{"formula": "[Sn(C2O4)(H2O)2]⁰(aq)", "case": "distorted seesaw, singlet, ligand bound by 2 carboxyl O; ligand, in any protonation state: oxalate", "xc": "ωB97M-V/SMD//B3LYP-D4 with no outer waters", "lowest Sn–O(carboxyl) Wiberg bond index": 0.42, "largest Wiberg bond index between Sn and a carboxyl O of the ligand": 0.43, "Sn–OH2 Wiberg bond index": 0.24}